DFT results

r²SCAN predicts that tetragonal BaCaLu₂F₁₀ in I4/mmm, #139 has a ΔE_f of -4.34 eV atom⁻¹.